We ran r2SCAN on the recoil ejection of SiCl3 from the surface of hydrogen-terminated silicon (111) surface (one H per topmost atom) after uptake of 5.2 HCl per square nanometer (SiCl$_3$ group with 1 Si–Si back-bond and its Si at 1.72 Å below the outermost atom, launched as a whole along the outward normal, 1.15 nm² surface cell, T = 0 K) (remark: Bader's method divides the host's own bonds unreliably) and found that its Bader charge of the kicked Si (before the kick) is 1.83 e and its mean Bader charge of the Si bonded to it (before the kick) is 1.49 e.